## TiV2C2 [R-3m], (11-20) surface, 5.9 Å film
HSE03 results
remark: doubtful: it includes the strain energy of another functional's geometry
surface energy σ: 3.51 J/m²

## (111)-oriented NbRb₂Cl₆ surface [#225], thickness t = 5.7 Å
r2SCAN+SOC results
remark: doubtful: it includes the strain energy of another functional's geometry
surface energy σ: 0.09 J/m²

## (100)-oriented FeCaPN surface [#129], thickness t = 3.6 Å
vdW-DF-cx results
remark: doubtful: it includes the strain energy of another functional's geometry
surface energy σ: 2.04 J/m²

## MgSnCoF6 [P312], (11-20) surface, 5.3 Å film
CHGNet 0.3.0 (machine-learned potential) results
surface energy σ: 0.25 J/m²

## (110)-oriented Al₃Pd₂Co surface [#123], thickness t = 6.2 Å
HSE06 results
remark: doubtful: it includes the strain energy of another functional's geometry
surface energy σ: 1.54 J/m²

## (110)-oriented B2 UAs surface, thickness t = 9.8 Å
r2SCAN+SOC results
remark: doubtful: it includes the strain energy of another functional's geometry
surface energy σ: 0.91 J/m²

## (100)-oriented Hf₂N₂O surface [#12], thickness t = 4.4 Å
PBEsol results
surface energy σ: 2.03 J/m²

## (100)-oriented PdMg₂ surface [#140], thickness t = 6.3 Å
HISS results
remark: doubtful: it includes the strain energy of another functional's geometry
surface energy σ: 1.23 J/m²